Calculated properties

We ran scalar-relativistic r2SCAN on the isolated neutral Ag–Te diatomic system (spin treatment: unrestricted, state: lowest found) and found that its ⟨S^2⟩ at 1.4 Å separation is 0.75, its ⟨S^2⟩ at 1.5 Å separation is 0.75, its ⟨S^2⟩ at 1.6 Å separation is 0.75, its ⟨S^2⟩ at 1.8 Å separation is 0.76, its ⟨S^2⟩ at 2 Å separation is 0.76 and its ⟨S^2⟩ at 2.2 Å separation is 0.76.
We ran B2GP-PLYP-D3(BJ)//ωB97X-D3(BJ) on dissociative ionization of gas-phase LaCl2 by electron impact to give LaCl⁺ + Cl + 2e⁻ (remark: not checked against measurements) and found that its thermochemical threshold at 0 K is 10.94 eV.
When O⁺ fragment ion production via e⁻ + BOCl → BCl + O⁺ + 2e⁻ in the gas phase is calculated with B2GP-PLYP-D3(BJ)//ωB97X-D3(BJ) (remark: not checked against measurements), the thermochemical threshold at 0 K is 21.93 eV.
We ran r2SCAN + dilute-defect thermodynamics on Ru vacancy in RuAl (space group Pm-3m) (remark: this method missed its lab check on diffusion in compounds; uses lower magnetic states in which it wasn't relaxed) and found that its apparent defect formation energy at 300 °C, stoichiometric composition is 1.53 eV, its effective formation energy at 300 °C with 0.2 at.% excess Al is 1.05 eV and its effective formation energy at 300 °C with 0.2 at.% excess Ru is 2.01 eV.
We ran PBE0-D3(BJ) on gaseous B(NMe2)2(OH) and found that its shortest center-to-ligand B-N distance is 1.421 Å, its maximum B-N distance between the central atom and its ligands is 1.432 Å, its d_B-O (central atom-ligand bond) is 1.388 Å, its partial charge on the central B from IAO population analysis is 0.49 e and its q(B) of the central atom from Bader analysis is 2.29 e.
We ran r2SCAN+rVV10 on p-toluidine adsorbed on amorphous HfO2 surface with an OH density of 6.7 nm⁻² (supercell area of 1.19 nm²) (remark: not checked against measurements; one patch of a glass that a learned potential made) and found that its molecular adsorption energy (negative if bound) is -1.54 eV.
When the Al/TaN/Al trilayer of fcc Al(111) and N-terminated rock-salt TaN(111), 7 atomic planes thick (layers named in order from the bottom, domain matching 16:13:16 in surface cells, strain within 0.5%, close-packed rows offset in azimuth by 14° then 14° relative to the preceding layer, two leads crystallographically aligned) is calculated with DFT (r2SCAN) (remark: this method missed its lab check; an idealized interface), the work of adhesion between the TaN and the upper Al is 1.45 J/m².
When aqueous-phase scission of the silicon–oxygen bond in Si(OH)3-OSi(OH)3 (a molecular model for SiO2) by the HF2⁻ ion (3 added explicit waters, c(etchant) = 1 mol/L, along the associative path) is calculated with ωB97M-V/SMD//B3LYP-D4 (remark: this method missed its lab check), the Gibbs free energy barrier at 25 °C (largest rise from the reactants or any preceding minimum) is 46.9 kJ/mol, the log10 of the Eyring rate constant per bond (s⁻¹) at 25 °C and 1 M etchant is 4.6 and the Eyring log(k2/M⁻¹ s⁻¹) per bond at 25 °C and infinite dilution is 6.0.
When Tc substituting for Ga in GaN (spin magnetic moments of 1 and 0 μB in charge states +1 and 0, respectively) is calculated with hybrid DFT (HSE06), the ε(+1/0) − Ev is 2.37 eV and the Ec − ε(+1/0) is 0.85 eV.
When F interstitial in a TiN(001)/amorphous HfO2/TiN(001) stack containing 5.2 additional O per nm² (interface 1, 2.5 Å from the electrode's surface plane, 8.6×10¹³ /cm²) is calculated with DFT (PBEsol) (remark: one site in one model; includes a wider rearrangement of the stack; not checked against measurements), the defect formation energy at the electrode Fermi level, referenced to F2 molecules is -2.37 eV.
When the reaction Si-H + CH3OH → Si-OCH3 + H2 of one molecule with one Si-H bond in amorphous SiN:H containing 20 at.% hydrogen (modeled as Si44N62H26) (for a single site chosen for its low-energy product, bond length 1.49 Å, the Si under attack bound to 1 H and 3 N and the departing H to 1 Si) is calculated with PBE0-D3(BJ) on r2SCAN+rVV10 geometries (remark: the glass is a bond-switching model), the calculated zone-center band gap of the bare supercell before adding the molecule is 5.20 eV, the calculated reactant-state energy gap of the cell at the Gamma point (molecule alongside) is 5.19 eV, the calculated Eg(Γ) at the transition state is 5.18 eV and the calculated product-state energy gap of the cell at the Gamma point is 5.25 eV.
We ran PBEsol ΔSCF on r2SCAN+rVV10 geometries on a C atom (in C8H24N4Ta; bonded to 3 H and N; one of 8 alike) of the adsorbed product of the step Ta(NMe2)5 → Ta(NMe2)4* + NMe2* on clean a-InGaZnO4 slab (0.86 nm⁻² coverage) (remark: not checked against measurements; one small patch, and a learned potential made the glass; the product may have lower forms) and found that its core-level C 1s binding-energy shift (relative to C bonded to 3 H and N in gaseous Ta(NMe2)5) is 0.34 eV.
When cubic PtBiTe (space group #198) (DFT-r2SCAN optimised crystal structure) is calculated with r2SCAN + Boltzmann transport with a constant mean free path (remark: not checked against measurements; without dispersion, so weakly bound layers or chains may lie too far apart), the orbital magnetoresistance with the field perpendicular to the current (three-axis average, field × mean free path = 100 T nm) is 1.4 %, the orbital magnetoresistance with the field perpendicular to the current (three-axis average, field × mean free path = 1000 T nm) is 46 %, the longitudinal orbital MR (three-axis average, field × mean free path = 100 T nm) is 0.76 % and the longitudinal orbital MR (three-axis average, field × mean free path = 1000 T nm) is 29 %.
We ran DFT (r2SCAN) on vacancy-compensated Gd-doped Pca2₁ HfO2, Gd on 6.25% of cation sites and vacancies on 1.56% of O sites ((111) growth plane, 0% biaxial strain, disorder represented by a single quasi-random Hf30Gd2O63 supercell) (remark: not checked against measurements) and found that its lattice parameter a is 5.262 Å, its lattice parameter b is 5.052 Å and its lattice parameter c is 5.098 Å.
We ran harmonic transition-state theory on optB88-vdW//rev-vdW-DF2 on the reaction Co(iPr-dad)2* → Co(iPr-dad)* + iPr-dad* on Si-terminated CoSi2(111) precovered with 4.0 I per nm² (1.49 nm² cell, iPr-dad: 1,4-diisopropyl-1,4-diazabutadiene) (remark: the same calculation in rev-vdW-DF2 missed its lab check on clean surfaces' barriers; the path may rise further; only an estimate, as no saddle converged; may be too fast, as any rise to the separated fragments isn't counted) and found that its log₁₀ of the forward rate constant kf (s⁻¹) at 200 °C is -4.9, its log₁₀ of the forward rate constant kf (s⁻¹) at 300 °C is -1.8, its log₁₀ of the forward rate constant kf (s⁻¹) at 400 °C is 0.3 and its log₁₀ of the reaction probability per gas-surface collision at 300 °C, without blocking by the layer is -9.4.
When oxygen vacancy (V_O) close to the interface between amorphous HfO2 and amorphous InGaZn4O7 (2.7 Å into the amorphous InGaZn4O7 from interface 1, total charge 0, reaction: the O vacancy + H2 → 2 H on its cations) is calculated with RPBE + transition-state theory with a kT/h prefactor (remark: one path at one site in one model; may include a change elsewhere in the stack; not checked against measurements), the log10 of the backward rate constant in s⁻¹, including ZPE correction, at 125 °C is 4.5 and the log10 of the backward rate constant in s⁻¹, including ZPE correction, at 400 °C is 8.2.